fluorinated α-Al2O3(0001), with 10.2 F per nm², ligand transfer F* + AlCl(CH3)2 → Cl* + AlF(CH3)2, which hands Cl to a top Al atom (originally bonded to 2 O and 2 F; already with 1 Cl in place of as many F), 1.37 nm² cell / r2SCAN+rVV10 (remark: not checked against measurements; the starting surface has a lower form) / adsorption energy before reaction (negative if bound) -1.76 eV / ΔEr from isolated reactants to desorbed products 1.07 eV
(111)-oriented germanium in which every top surface atom carries one H atom, etch step (*Ge)3Ge(OCH3) + H2O(g) → (*Ge)2Ge(OCH3)(OH) + *GeH (H2O breaking the Ge-Ge back bond), 1.25 nm² cell / HSE06-D3(BJ)//r2SCAN+rVV10 with a ωB97M-V cluster correction (remark: not checked against measurements) / reactant adsorption energy (negative if bound) -0.33 eV / energy of the product state with respect to the non-interacting reactants 0.78 eV
amorphous-phase SiO2, θ(F) = 4.1 nm⁻², etch step (*O)3SiF + Cl2(g) → (*O)2SiClF + *OCl (Cl2 breaking the Si-O back bond), at a site where one Si atom starts bonded to F at 1.56, O at 1.61, O at 1.62, O at 1.63 Å, 1.45 nm² cell / ωB97M-V//r2SCAN+rVV10 (remark: not checked against measurements; one patch of a glass that a learned potential made; one site of one small amorphous model; the surface is metastable, as it has a lower form) / adsorption energy before reaction (negative if bound) -0.38 eV / reaction energy ΔEr from the isolated reactants to the product 0.30 eV / reaction energy relative to the separated reactants, at the most favorable site found 0.12 eV
bare (001) face of silicon in its (2×1) phase, reaction GeH3C4H9(g) → GeH2C4H9* + H* (dissociative adsorption) at neighbouring atoms of two dimers in one row (bare Si and bare Si), 2.36 nm² cell / RPBE//r2SCAN+rVV10 (remark: not checked against measurements) / reactant adsorption energy (negative if bound) 0.12 eV
clean (2×4)-reconstructed (001) surface of GaP with mixed dimers, reaction Al(CH3)3(g) → Al(CH3)2* + CH3* (dissociative adsorption; Al(CH3)2 goes to the P atom and CH3 to the Ga atom) at the two atoms of one dimer (bare Ga and bare P), 2.36 nm² cell / HSE06-D3(BJ)//r2SCAN+rVV10 (remark: not checked against measurements) / adsorption energy before reaction (negative if bound) -1.49 eV / overall reaction energy, from the separated reactants to the product -1.52 eV
β-ZrF4(100) surface, ligand transfer F* + Zn(CH3)2 → CH3* + ZnF(CH3), which hands CH3 to a top Zr atom (originally bonded to 6 F), 1.54 nm² cell / ωB97M-V//r2SCAN+rVV10 (remark: not checked against measurements) / adsorption energy before reaction (negative if bound) -0.61 eV / ΔEr from isolated reactants to desorbed products 1.25 eV / final-state energy before desorption, relative to the separated reactants -0.69 eV / desorption energy of the product molecule 1.93 eV
bare rutile TiO2(110), ligand transfer O* + COCl2 → O-COCl* + Cl*, which hands Cl to a top Ti atom (originally bonded to 5 O), 1.15 nm² cell / r2SCAN+rVV10 (remark: not checked against measurements; sensitive to the slab's thickness) / adsorption energy before reaction (negative if bound) -0.89 eV / reaction energy ΔEr from the isolated reactants to the product -2.36 eV
GaF3(01-12) with one added GaF3 unit, ligand transfer F* + HCl → Cl* + HF, which hands Cl to the added Ga atom (originally bonded to 6 F), 2.01 nm² cell / r2SCAN+rVV10 (remark: not checked against measurements) / adsorption energy before reaction (negative if bound) -0.29 eV / energy of reaction from isolated reactants to desorbed products, with the surface in its most stable structure found -0.31 eV
β-Si3N4(0001) surface with 6.0 NH2 groups and 6.0 NH groups per nm², etch step (*N)2(*NH)Si(CH3) + HF(g) → (*N)2(*NH)SiF + CH4(g) (HF replacing CH3), 1.50 nm² cell / r2SCAN+rVV10 (remark: not checked against measurements) / reactant adsorption energy (negative if bound) -0.80 eV / relative energy of the separated products (separated reactants = 0) -1.86 eV / adsorbed product complex energy with respect to the isolated reactants -2.01 eV / desorption energy E_des of the volatile product 0.15 eV
hydroxylated wurtzite ZnO(10-10), with 3.0 terminal OH, 3.0 bridging OH and 3.0 H2O per nm², reaction O-H* + ZnEt2 → O-ZnEt* + C2H6 (first ligand exchange), 1.34 nm² cell / rev-vdW-DF2//r2SCAN+rVV10 (remark: not checked against measurements) / adsorption energy before reaction (negative if bound) -0.56 eV / reaction energy after desorption of the gaseous product, relative to the separated reactants -1.30 eV / E(separated products, best site found) − E(separated reactants) -1.55 eV / product-complex energy relative to the separated reactants (products adsorbed, not yet desorbed) -1.50 eV / desorption energy E_des (gaseous product) 0.20 eV
In2O3(111) (bixbyite, Ia-3, clean surface), etch step CH2F2(g) → CH2F (on 1 O) + F (on 2 In) (CH2F2 breaking its C-F bond), 1.78 nm² cell / rev-vdW-DF2//r2SCAN+rVV10 (remark: not checked against measurements) / reactant adsorption energy (negative if bound) -0.56 eV / energy of the product state with respect to the non-interacting reactants -1.94 eV
GaSb (110) surface, otherwise clean, reaction AsH3(g) + CH3* → AsH2* + CH4(g) (exchange with a surface group; the molecule's H atom bonds to the surface group's C atom, and the rest of the molecule stays on the surface) at a surface Ga atom, a neighbouring Sb bears H, 1.58 nm² cell / r2SCAN+rVV10 (remark: not checked against measurements) / adsorption energy before reaction (negative if bound) -0.68 eV / reaction energy after desorption of the gaseous product, relative to the separated reactants -0.95 eV / product-complex energy relative to the separated reactants (products adsorbed, not yet desorbed) -1.16 eV / desorption energy E_des (gaseous product) 0.21 eV
(110)-oriented IrO2 with a clean surface, etch step *Ir + *OH + HF(g) → *Ir-F + H2O(g) (HF turning OH into H2O; once the site has reacted with 1 HF), 1.20 nm² cell / r2SCAN+rVV10 (remark: not checked against measurements) / adsorption energy before reaction (negative if bound) -1.22 eV / best-site net reaction energy including product desorption, relative to the separated reactants 0.45 eV
otherwise H-passivated 4H-SiC(0001) surface with bilayer-high steps, reaction SiF4(g) → SiF3* + F* (dissociative adsorption; SiF3 goes to the C atom and F to the Si atom) at an atom of a step's edge and the lower terrace's nearest (bare C and bare Si), 2.62 nm² cell / HSE06-D3(BJ)//r2SCAN+rVV10 (remark: not checked against measurements) / adsorption energy before reaction (negative if bound) -0.29 eV / overall reaction energy, from the separated reactants to the product -3.48 eV
GaAs(111)A-2×2, otherwise clean, reaction AsH3(g) + Cl* → AsH2* + HCl(g) (exchange with a surface group; the molecule's H atom bonds to the surface group's Cl atom, and the rest of the molecule stays on the surface) at a surface Ga atom, a neighbouring As bears H, 1.66 nm² cell / ωB97M-V//r2SCAN+rVV10 (remark: not checked against measurements) / adsorption energy before reaction (negative if bound) -0.55 eV / reaction energy after desorption of the gaseous product, relative to the separated reactants 1.03 eV / product-complex energy relative to the separated reactants (products adsorbed, not yet desorbed) 0.58 eV / desorption energy E_des (gaseous product) 0.45 eV
clean GaN(10-10), reaction SiH2Cl2(g) → SiH2Cl* + Cl* (dissociative adsorption; SiH2Cl goes to the Ga atom and Cl to the N atom) at two top atoms that face each other across a trough (bare Ga and bare N), 1.32 nm² cell / r2SCAN+rVV10 (remark: not checked against measurements) / adsorption energy before reaction (negative if bound) -0.75 eV / overall reaction energy, from the separated reactants to the product 1.06 eV